First-principles data

We ran DFT (r2SCAN) on an As_2O≡Ga• centre near the interface of Al2O3 on Ga-terminated GaAs(001) (0.5 Å into the GaAs from interface 2, the lower cation-terminated (001) face of GaAs against Al2O3, total charge +1, reaction: Ga-H + H in a bond of the channel → bare Ga + H2) (remark: one path at one site in one model; the bonds that change differ from those named; not checked against measurements) and found that its energy of the transition state measured from the separated neutral dangling bond, H2 gas molecule and hole at the top of the GaAs valence band is 0.64 eV and its relative energy of the final state (zero = isolated neutral dangling bond + H2 gas + hole at EV of GaAs) is -0.46 eV. When a gallium dangling bond back-bonded to three arsenic atoms near the interface of HfO2 with the (110) surface of GaAs (1.0 Å into the GaAs from interface 2, the lower (110) face of GaAs against HfO2, total charge +1, reaction: Ga-H + H on an anion → bare Ga + H2) is calculated with DFT (r2SCAN) (remark: one path at one site in one model; not checked against measurements), the energy of the transition state measured from the separated neutral dangling bond, H2 gas molecule and hole at the top of the GaAs valence band is -0.16 eV and the relative energy of the final state (zero = isolated neutral dangling bond + H2 gas + hole at EV of GaAs) is -0.66 eV.